DFT results

DD-PBE0 on HSE06 geometries gives the Sc_Al-Si_Al associate in w-AlN (charge 0, spin 1/2, about C1 symmetry, nucleus: Al with 4 N at 1.87 to 1.94 Å, 2.97 Å from the atom with the most spin) a ²⁷Al nuclear quadrupole coupling constant (NQCC) of -3.47 MHz and a ∫(ρ↑ − ρ↓) dV over the atom's Voronoi cell of 0.100 electrons.